Ca2RhZn3 (space group P63/mmc), (10-10) surface, 13.8 Å film
functional: DFT-PBEsol
γ_surf: 0.84 J/m²

BaRh2Si2(010) surface (space group P21/c, monoclinic), slab thickness = 6.6 Å
functional: DFT-HSE06
remark: doubtful: it includes the strain energy of another functional's geometry
γ_surf: 1.29 J/m²